DFT results

crystal, symmetry, case, functional, modulus of rigidity [GPa], E-modulus [GPa]
Ti3BO, Cmcm, -, r²SCAN, 126, 308
scheelite-type RbOsO4, -, -, r²SCAN, 9, 24
CuNiF7, Imma, -, r²SCAN, 33, 79
antiperovskite Mn3NiN, -, -, r²SCAN, 85, 212
Sr8Ni4O15, Pmmm, -, r²SCAN+U, 62, 158
Mn3CoSi4, R3, -, r²SCAN, 106, 268
Rb3Li(BF4)4, Pm, -, r²SCAN, 6, 17
Sc3TiPd4Sb4, P-43m, -, r²SCAN, 45, 119
Mn4Co3Ni, P4/mmm, -, r²SCAN, 86, 214
SrRhAs, P213, no spin, r²SCAN+rVV10, 20, 55.8
RuAl3, P42/mnm, -, r²SCAN, 73.2, 183
PtSe, R-3m, -, r²SCAN, 26, 68
CdAs, Pbca, -, r²SCAN, 26, 69
Fe3MoO6, Cm, -, r²SCAN+U, 55, 147
SrBi5O9, P1, -, r²SCAN+rVV10, 23, 61
AgCuTh2N2Te2, P-4m2, -, r²SCAN, 22, 60
TaMn2B4, Immm, -, r²SCAN, 217, 511
Hf2O3(CO3), P321, -, r²SCAN, 52, 133
Sr2TiO3, Immm, -, r²SCAN, 66, 163
RhVO4, Pnc2, -, SCAN, 91, 240
Sr2ScO3, Immm, -, r²SCAN, 63, 156
CuPt-type GaSb0.5As0.5, -, -, r²SCAN+rVV10, 39, 97
CoNi5Si3, P21/m, -, r²SCAN, 94, 246
Sc2Pd3PtGa2, Pmc21, -, r²SCAN, 38.9, 107
Cd2Zn5Fe2S10, P21, -, r²SCAN+rVV10, 23, 60
MgMn3Ni4Sb4, P-43m, -, r²SCAN, 55, 141
Ni3MnFe2O8, Imma, -, r²SCAN+U, 74, 196
Mn3FeC, Pm-3m, -, r²SCAN, 81, 201
Mn3ReN4, I222, -, r²SCAN, 47, 125
Rh3Te8, R-3, -, r²SCAN, 47, 113
MnCoB, Pnma, -, PBEsol, 160, 398
V4CP2, P-62m, -, r²SCAN, 130, 326